Computed values

At the CCSD(T)//PBE0-D3(BJ) level, the gas-phase reaction SnI → Sn + I (remark: spin-orbit coupling is treated only roughly) shows a bond dissociation enthalpy at 298 K of 246.7 kJ/mol.

At the PBE0-D3(BJ) level, the gas-phase reaction Hf(OMe)3(OtBu) → Hf(OMe)3 + OtBu (remark: not checked against measurements) shows a bond dissociation enthalpy at 298 K of 475.0 kJ/mol and a reaction entropy at 298 K and 1 bar of 212 J/(mol K).

According to CCSD(T)//PBE0-D3(BJ), the gas-phase reaction SiMe2(NMe2)2 → SiMe(NMe2)2 + Me has a bond dissociation enthalpy at 298 K of 381.8 kJ/mol.

According to r2SCAN-D4//PBE0-D3(BJ), the gas-phase reaction Si(GeH3)F3 → SiF3 + GeH3 has a bond dissociation enthalpy at 298 K of 310.3 kJ/mol.

According to r2SCAN-D4//PBE0-D3(BJ), the gas-phase reaction Y(SiH3)Cl2 → YCl2 + SiH3 (remark: not checked against measurements) has a bond dissociation enthalpy at 298 K of 222.4 kJ/mol.

According to ωB97M-V//PBE0-D3(BJ), the gas-phase reaction Ti(OMe)4(AsH3) → Ti(OMe)4 + AsH3 (remark: not checked against measurements; a ligand is only loosely held) has a bond dissociation enthalpy at 298 K of 11.0 kJ/mol, a Gibbs energy of reaction at 298 K and 1 bar of -23 kJ/mol, a Gibbs energy of reaction at 500 K and 1 bar of -49 kJ/mol and a Gibbs energy of reaction at 700 K and 1 bar of -75 kJ/mol.

According to PBE0-D3(BJ), the gas-phase reaction Ba(NEtMe)2 → Ba(NEtMe) + NEtMe (remark: not checked against measurements) has a bond dissociation enthalpy at 298 K of 250.1 kJ/mol and a reaction entropy at 298 K and 1 bar of 182 J/(mol K).

According to ωB97M(2)//PBE0-D3(BJ), the gas-phase reaction ZnHI → ZnI + H has a bond dissociation enthalpy at 298 K of 323.2 kJ/mol.

At the r2SCAN-D4//PBE0-D3(BJ) level, the gas-phase reaction SiH3Br → SiH2Br + H shows a bond dissociation enthalpy at 298 K of 360.9 kJ/mol.

According to PBE0-D3(BJ), the gas-phase reaction GeMe3(GeH3) → GeMe3 + GeH3 has a bond dissociation enthalpy at 298 K of 289.9 kJ/mol and a reaction entropy at 298 K and 1 bar of 164 J/(mol K).

At the PBE0-D3(BJ) level, the gas-phase reaction Mg(NHMe)2 → Mg(NHMe) + NHMe (remark: not checked against measurements) shows a bond dissociation enthalpy at 298 K of 286.0 kJ/mol and a reaction entropy at 298 K and 1 bar of 162 J/(mol K).

At the r2SCAN-D4//PBE0-D3(BJ) level, the gas-phase reaction CrF2 → CrF + F shows a bond dissociation enthalpy at 298 K of 496.3 kJ/mol.